compound & symmetry & system & method & remark & result \\
\hline
TeS$_3$ & Im$\bar{3}$m & I replacing Te, 1 in 8 & AM05 & - & density of states within about 0.4 eV of the Fermi energy 0.617 states/eV per atom \\
PdNi & R$\bar{3}$m & Co replacing Ni, 25% Co & r2SCAN & - & density of states within about 0.4 eV of the Fermi energy 1.136 states/eV per atom; spin polarization ratio near the Fermi energy -74.69 %; net spin magnetic moment per cell 5.51 Bohr magnetons; largest local magnetic moment (spin contribution) 2.263 Bohr magnetons \\
Zr$_2$VN$_3$ & P$\bar{3}$m1 & - & LAK & doubtful & density of states within about 0.4 eV of the Fermi energy 0.520 states/eV per atom \\
ThHfPd$_6$ & P6$_3$/mmc & - & optB88-vdW & - & density of states within about 0.4 eV of the Fermi energy 0.252 states/eV per atom \\
GeSi$_4$C & P3m1 & - & r2SCAN & - & density of states within about 0.4 eV of the Fermi energy 0.050 states/eV per atom \\
GaSe (gallium selenide) & P6$_3$/mmc & (11$\bar{2}$0) face, 3.8 Å film & PBE+SOC & - & density of states within about 0.4 eV of the Fermi energy 0.421 states/eV per atom \\
CrMoN$_2$ & P6$_3$/mmc & neutral Cr vacancy, 32-atom cell & PBEsol & - & density of states within about 0.4 eV of the Fermi energy 0.524 states/eV per atom; spin polarization ratio near the Fermi energy 3.36 %; net spin magnetic moment per cell 3.411 Bohr magnetons; largest local magnetic moment (spin contribution) 0.830 Bohr magnetons \\
MoWSi$_4$ & Cmmm & - & r2SCAN & - & density of states within about 0.4 eV of the Fermi energy 0.095 states/eV per atom \\
Fe$_3$Ni$_4$ & R3m & - & PBE & - & density of states within about 0.4 eV of the Fermi energy 1.173 states/eV per atom; spin polarization ratio near the Fermi energy -51.77 %; largest local magnetic moment (spin contribution) 2.588 Bohr magnetons \\
HfTi$_2$NbO$_8$ & C222 & - & PBE & doubtful & density of states within about 0.4 eV of the Fermi energy 0.350 states/eV per atom; spin polarization ratio near the Fermi energy 46.38 % \\
Hf$_2$Ti$_2$AlN$_3$ & P6$_3$/mmc & Zr replacing Hf, 25% Zr & r²SCAN+rVV10 & - & density of states within about 0.4 eV of the Fermi energy 0.269 states/eV per atom \\
B27 titanium monosilicide & - & Bi replacing Si, 12.5% Bi & LDA & - & density of states within about 0.4 eV of the Fermi energy 0.466 states/eV per atom \\